Calculated properties

compound  symmetry  theory  lowest ω_opt(Γ) (r2SCAN+U, < 0 if imaginary) [cm⁻¹]  r2SCAN+U maximum zone-center phonon frequency without the nonanalytic correction [cm⁻¹]  lowest phonon frequency at cell-doubling wave vectors (r2SCAN+U, negative if imaginary) [cm⁻¹]  largest imaginary phonon frequency (r2SCAN+U, reported as negative, 0 if none) [cm⁻¹]  upper limit of the r²SCAN+U phonon spectrum [cm⁻¹]  ⟨ωph⟩ (r2SCAN+U) [cm⁻¹]
Fe₂MoO₁₂W₂  Pbcn  harmonic phonons (r2SCAN+U, with PBEsol+U's Born charges)  22  1021  17  0  1021  384
WO2  Pna21  r2SCAN+U, harmonic  101  850  60  0  850  407
Ba₂CoO₆Sb  P6̄m2  r2SCAN+U, harmonic  62  774  40  0  774  324
LiO₃V  P2₁/c  r2SCAN+U, harmonic  50  1038  35  0  1038  399